## clean Si(100)-p(2×2) buckled-dimer surface after addition of 6.8 HF per nm², recoil ejection of F from the surface, PKA: outermost F with 1 F–Si bond to the surface, direction: outward normal, cell: 1.18 nm², temperature: 0 K
PBEsol on r2SCAN geometries results
remark: the same calculation in r2SCAN missed its lab check on differences between elements' cohesive energies
unrelaxed binding energy of F (cost of removal as a neutral atom, all atoms fixed): 7.03 eV